Formula & Symmetry & System & Method & Remark & log₁₀ solubility of I (I/host atomic ratio) at 100 °C & log₁₀ solubility of I (I/host atomic ratio) at 400 °C & log₁₀ solubility of I (I/host atomic ratio) at 800 °C \\
\hline
Ni3Si & Pm-3m & interstitial I, I takes a site of Si and pushes that atom out, under 1 bar of I2, if no compound forms & r²SCAN+rVV10 on rescaled r²SCAN geometries & not checked against measurements; the lowest interstitial has a host atom off its site, which may take a high barrier to reach; the whole cell distorts with the interstitial, so it may depend much on the cell's size; the small cell strains the interstitial, raising its energy & -109.5 & -62.3 & -40.3 \\